Compound	Symmetry	System	Functional	Remark	Result
Cu3Co4Ag	Cm, monoclinic	-	PET-OMat-S (machine-learned potential)	-	Voigt–Reuss–Hill shear modulus 55.22 GPa; Young's modulus (Voigt–Reuss–Hill average) 147.7 GPa; Hill-averaged Poisson ratio 0.337; isotropic aggregate V_P 4.957 km/s; transverse elastic wave velocity in the polycrystal 2.458 km/s; θ_D^el 357.4 K
TaRuFeTl	F-43m, cubic	-	MACE-MPA-0 (machine-learned potential)	-	Voigt–Reuss–Hill shear modulus 68.83 GPa; Young's modulus (Voigt–Reuss–Hill average) 185.1 GPa; second-order elastic constant C11 260.1 GPa; second-order elastic constant C12 168.2 GPa; second-order elastic constant C44 90.25 GPa; Hill-averaged Poisson ratio 0.345
K2TiPoO6	Fm-3m	-	DFT-PBEsol	-	Voigt–Reuss–Hill shear modulus 100.4 GPa; Young's modulus (Voigt–Reuss–Hill average) 244.1 GPa; second-order elastic constant C11 305.9 GPa; second-order elastic constant C12 61.84 GPa; second-order elastic constant C44 88.06 GPa; Hill-averaged Poisson ratio 0.216
NbTi2SiC4	P3m1, trigonal	-	MACE-MPA-0 (machine-learned potential)	-	Voigt–Reuss–Hill shear modulus 51.15 GPa; Young's modulus (Voigt–Reuss–Hill average) 138.1 GPa; second-order elastic constant C11 240.8 GPa; second-order elastic constant C12 135.6 GPa; second-order elastic constant C13 106.1 GPa; second-order elastic constant C33 212.6 GPa
Ba2RuFeO6	Fm-3m, cubic	-	PET-OMat-S (machine-learned potential)	-	Voigt–Reuss–Hill shear modulus 79.38 GPa; Young's modulus (Voigt–Reuss–Hill average) 201.1 GPa; second-order elastic constant C11 225.1 GPa; second-order elastic constant C12 102.8 GPa; second-order elastic constant C44 94.52 GPa; Hill-averaged Poisson ratio 0.267
MgSc3O	Cmmm, orthorhombic	-	SevenNet-0 (machine-learned potential)	-	Voigt–Reuss–Hill shear modulus 30.45 GPa; Young's modulus (Voigt–Reuss–Hill average) 80.58 GPa; total-energy difference E − E_Pm-3m 65.81 meV atom⁻¹; Hill-averaged Poisson ratio 0.323; isotropic aggregate V_P 5.925 km/s; transverse elastic wave velocity in the polycrystal 3.028 km/s
InAlO3	Pm-3m, cubic	-	DFT-PBEsol	-	Voigt–Reuss–Hill shear modulus 89.55 GPa; Young's modulus (Voigt–Reuss–Hill average) 233.0 GPa; second-order elastic constant C11 298.4 GPa; second-order elastic constant C12 143.9 GPa; second-order elastic constant C44 98.82 GPa; Hill-averaged Poisson ratio 0.301
CuCoBr2I2	P1, triclinic	-	MACE-MPA-0 (machine-learned potential)	-	Voigt–Reuss–Hill shear modulus 4.06 GPa; Young's modulus (Voigt–Reuss–Hill average) 9.95 GPa; largest normal-mode wavenumber at the simulation cell's Brillouin-zone center 223.2 cm-1; Hill-averaged Poisson ratio 0.224; isotropic aggregate V_P 1.658 km/s; transverse elastic wave velocity in the polycrystal 0.989 km/s
Sc6PSb5	C2/m, monoclinic	-	PET-MAD-S 1.6 (machine-learned potential)	-	Voigt–Reuss–Hill shear modulus 43.88 GPa; Young's modulus (Voigt–Reuss–Hill average) 109.2 GPa; Hill-averaged Poisson ratio 0.244; isotropic aggregate V_P 5.015 km/s; transverse elastic wave velocity in the polycrystal 2.917 km/s; θ_D^el 332.2 K
NaGeBi	P63mc, hexagonal	-	PET-OMat-S (machine-learned potential)	-	Voigt–Reuss–Hill shear modulus 10.74 GPa; Young's modulus (Voigt–Reuss–Hill average) 27.87 GPa; second-order elastic constant C11 49.22 GPa; second-order elastic constant C12 16.35 GPa; second-order elastic constant C13 12.98 GPa; second-order elastic constant C33 30.07 GPa
Cu2ZnGeSTe3	Cm, monoclinic	-	MACE-MPA-0 (machine-learned potential)	-	Voigt–Reuss–Hill shear modulus 19.09 GPa; Young's modulus (Voigt–Reuss–Hill average) 50.62 GPa; Hill-averaged Poisson ratio 0.326; isotropic aggregate V_P 3.676 km/s; transverse elastic wave velocity in the polycrystal 1.869 km/s; θ_D^el 211.0 K
Pd8SbP2	C2/m	-	PET-MAD-S 1.6 (machine-learned potential)	-	Voigt–Reuss–Hill shear modulus 30.10 GPa; Young's modulus (Voigt–Reuss–Hill average) 84.60 GPa; Hill-averaged Poisson ratio 0.405; isotropic aggregate V_P 4.319 km/s; transverse elastic wave velocity in the polycrystal 1.723 km/s; θ_D^el 233.5 K
W2CoAl3	R-3m, rhombohedral	-	EAM (force field)	doubtful: it relaxed to a cell whose proportions differ from the given one's by over 8%	Voigt–Reuss–Hill shear modulus 60.92 GPa; Young's modulus (Voigt–Reuss–Hill average) 164.3 GPa; second-order elastic constant C11 255.3 GPa; second-order elastic constant C12 139.9 GPa; second-order elastic constant C13 138.7 GPa; second-order elastic constant C33 287.9 GPa
Hg2Cd4S2Te3Se	Cm	-	PET-OMat-S+D3(BJ) (machine-learned potential)	-	Voigt–Reuss–Hill shear modulus 12.96 GPa; Young's modulus (Voigt–Reuss–Hill average) 35.47 GPa; Hill-averaged Poisson ratio 0.368; isotropic aggregate V_P 3.159 km/s; transverse elastic wave velocity in the polycrystal 1.442 km/s; θ_D^el 154.8 K
Li3LuAs2	P-3m1, trigonal	-	SevenNet-l3i5 (machine-learned potential)	-	Voigt–Reuss–Hill shear modulus 37.28 GPa; Young's modulus (Voigt–Reuss–Hill average) 91.98 GPa; second-order elastic constant C11 116.8 GPa; second-order elastic constant C12 29.52 GPa; second-order elastic constant C13 29.64 GPa; second-order elastic constant C33 107.4 GPa
ordered ZrSe0.5Te0.25S1.25	Cm, monoclinic	-	r2SCAN+rVV10	-	Voigt–Reuss–Hill shear modulus 22.30 GPa; Young's modulus (Voigt–Reuss–Hill average) 54.38 GPa; Hill-averaged Poisson ratio 0.220
ordered Hf0.5Zr0.25Ti0.25Si	Pm, monoclinic	-	SevenNet-0 (machine-learned potential)	-	Voigt–Reuss–Hill shear modulus 61.69 GPa; Young's modulus (Voigt–Reuss–Hill average) 162.3 GPa; Hill-averaged Poisson ratio 0.315; isotropic aggregate V_P 5.523 km/s; transverse elastic wave velocity in the polycrystal 2.868 km/s; θ_D^el 372.8 K
ZnPb2SnTe4	P2/m, monoclinic	-	MACE-MPA-0 (machine-learned potential)	-	Voigt–Reuss–Hill shear modulus 13.99 GPa; Young's modulus (Voigt–Reuss–Hill average) 37.59 GPa; Hill-averaged Poisson ratio 0.343; isotropic aggregate V_P 2.844 km/s; transverse elastic wave velocity in the polycrystal 1.389 km/s; θ_D^el 146.7 K
ordered Ta0.2Nb0.8Ru	P2/m, monoclinic	-	PET-OMat-S (machine-learned potential)	-	Voigt–Reuss–Hill shear modulus 79.46 GPa; Young's modulus (Voigt–Reuss–Hill average) 213.7 GPa; Hill-averaged Poisson ratio 0.344; isotropic aggregate V_P 5.541 km/s; transverse elastic wave velocity in the polycrystal 2.699 km/s; θ_D^el 357.5 K
CuV4AlTe8	P-42m, tetragonal	-	PET-OMat-S (machine-learned potential)	-	Voigt–Reuss–Hill shear modulus 6.27 GPa; Young's modulus (Voigt–Reuss–Hill average) 17.22 GPa; second-order elastic constant C11 27.04 GPa; second-order elastic constant C12 18.57 GPa; second-order elastic constant C13 19.81 GPa; second-order elastic constant C33 33.26 GPa
CoPtFe6	P-6m2, hexagonal	-	EAM (force field)	not the ground state	Voigt–Reuss–Hill shear modulus 28.95 GPa; Young's modulus (Voigt–Reuss–Hill average) 81.52 GPa; second-order elastic constant C11 180.1 GPa; second-order elastic constant C12 160.1 GPa; second-order elastic constant C13 91.95 GPa; second-order elastic constant C33 283.2 GPa
PbGe2Te3	P21/m	-	PET-OMat-S (machine-learned potential)	-	Voigt–Reuss–Hill shear modulus 9.63 GPa; Young's modulus (Voigt–Reuss–Hill average) 24.68 GPa; Hill-averaged Poisson ratio 0.281; isotropic aggregate V_P 2.214 km/s; transverse elastic wave velocity in the polycrystal 1.222 km/s; θ_D^el 128.3 K
PtCoGeSi	P4mm, tetragonal	at the lattice parameters of PtTiGeSi	DFT-HSE06	doubtful: differences from other cells or methods may come from unequal k-meshes, smearings or other settings	Voigt–Reuss–Hill shear modulus 30.23 GPa; Young's modulus (Voigt–Reuss–Hill average) 80.32 GPa; second-order elastic constant C11 111.4 GPa; second-order elastic constant C12 81.03 GPa; second-order elastic constant C13 60.57 GPa; second-order elastic constant C33 89.14 GPa
W3Nb	Cmcm, orthorhombic	-	PET-OMat-S (machine-learned potential)	-	Voigt–Reuss–Hill shear modulus 104.1 GPa; Young's modulus (Voigt–Reuss–Hill average) 275.9 GPa; Hill-averaged Poisson ratio 0.325; isotropic aggregate V_P 4.994 km/s; transverse elastic wave velocity in the polycrystal 2.543 km/s; θ_D^el 332.5 K
Ni2CuSb	P4/mmm, tetragonal	-	PET-OMat-S (machine-learned potential)	-	Voigt–Reuss–Hill shear modulus 46.48 GPa; Young's modulus (Voigt–Reuss–Hill average) 126.1 GPa; second-order elastic constant C11 214.3 GPa; second-order elastic constant C12 93.74 GPa; second-order elastic constant C13 127.7 GPa; second-order elastic constant C33 188.0 GPa
Mg3Zn3S4Se2	P3m1	-	PET-MAD-S 1.6 (machine-learned potential)	-	Voigt–Reuss–Hill shear modulus 23.64 GPa; Young's modulus (Voigt–Reuss–Hill average) 62.78 GPa; second-order elastic constant C11 95.32 GPa; second-order elastic constant C12 45.86 GPa; second-order elastic constant C13 38.43 GPa; second-order elastic constant C33 110.8 GPa
BeZnSn2As4	I-42m	-	MACE-MPA-0 (machine-learned potential)	-	Voigt–Reuss–Hill shear modulus 28.32 GPa; Young's modulus (Voigt–Reuss–Hill average) 74.09 GPa; second-order elastic constant C11 90.19 GPa; second-order elastic constant C12 52.46 GPa; second-order elastic constant C13 51.43 GPa; second-order elastic constant C33 88.54 GPa
KHSe	P21/m, monoclinic	at the lattice parameters of RbHSe	DFT-r2SCAN	-	Voigt–Reuss–Hill shear modulus 4.43 GPa; Young's modulus (Voigt–Reuss–Hill average) 10.97 GPa; Hill-averaged Poisson ratio 0.237; isotropic aggregate V_P 2.396 km/s; transverse elastic wave velocity in the polycrystal 1.406 km/s
ordered Mg0.6Zn0.4Se0.2Te0.1S0.7	Pm, monoclinic	-	PET-OMat-S (machine-learned potential)	-	Voigt–Reuss–Hill shear modulus 20.24 GPa; Young's modulus (Voigt–Reuss–Hill average) 53.81 GPa; Hill-averaged Poisson ratio 0.329; isotropic aggregate V_P 4.962 km/s; transverse elastic wave velocity in the polycrystal 2.505 km/s; θ_D^el 291.5 K
ordered In0.625Al0.375As0.625Sb0.375	R3m, rhombohedral	-	PET-OMAD-S (machine-learned potential)	-	Voigt–Reuss–Hill shear modulus 23.28 GPa; Young's modulus (Voigt–Reuss–Hill average) 60.65 GPa; second-order elastic constant C11 83.37 GPa; second-order elastic constant C12 34.27 GPa; second-order elastic constant C13 31.76 GPa; second-order elastic constant C33 99.49 GPa
SnGe8Si3	P3m1, trigonal	-	PET-MAD-S 1.6 (machine-learned potential)	-	Voigt–Reuss–Hill shear modulus 39.60 GPa; Young's modulus (Voigt–Reuss–Hill average) 98.82 GPa; second-order elastic constant C11 120.9 GPa; second-order elastic constant C12 42.62 GPa; second-order elastic constant C13 27.84 GPa; second-order elastic constant C33 149.6 GPa
Li2Ga2SiS6	Cc	on the lattice of Li2In2SiS6	DFT-r2SCAN	-	Voigt–Reuss–Hill shear modulus 20.07 GPa; Young's modulus (Voigt–Reuss–Hill average) 47.30 GPa; Hill-averaged Poisson ratio 0.178; isotropic aggregate V_P 4.506 km/s; transverse elastic wave velocity in the polycrystal 2.819 km/s